DFT results

crystal & case & theory & remark & result \\
\hline
Si2Cl6(ads) on TaSi2(10-12) (Si-term., 6.5 CH3O/nm² preadsorbed) & 1.53 nm² cell & rev-vdW-DF2 & this method missed its lab check on clean surfaces & adsorption energy (negative if bound) -0.39 eV; change in adsorption energy from the clean surface (positive if weaker) 0.13 eV \\
ZrCl4 adsorbed on GaN(10-10), with one NH2 on each top Ga and one H on each top N & coverage 1.01 per nm², intact & ωB97M-V//r2SCAN+rVV10 & not checked against measurements & adsorption energy (negative if bound) -2.54 eV \\
acetylacetone (enol) adsorbed on hydroxylated α-Al2O3(0001), with 5.1 terminal OH and 5.1 bridging OH per nm² & coverage 0.73 per nm², intact & rev-vdW-DF2//r2SCAN+rVV10 & not checked against measurements; a bond of the surface opens & adsorption energy (negative if bound) -1.30 eV \\
BH3 adsorbed on Rh(111) precovered with 2.5 Me-amd per nm² & 1.57 nm² cell, Me-amd: N,N'-dimethylacetamidinate & rev-vdW-DF2 & this method missed its lab check on clean surfaces & adsorption energy (negative if bound) -2.67 eV \\